Calculated properties

| Crystal | Case | Theory | Remark | Hf 4f7/2 BE (vs. E_vac of the adsorbate-free surface, one-point calibration to experiment) [eV] |
|---|---|---|---|---|
| clean monoclinic HfO2(-111) slab | surface Hf atom (bonded to 6 O, and to Cl of the adsorbate; 0.9 Å below the adsorbate-free surface's top heavy atom; one of 3 alike) beside intact adsorbed Si2Cl6, coverage 0.76 per nm² | r2SCAN ΔSCF on r2SCAN+rVV10 geometries | its lab check passed, but had no case like this; its calibration, in a metal, may not carry over; at best metastable, as a reacted form is lower; less sure for a transition metal in a compound | 21.76 |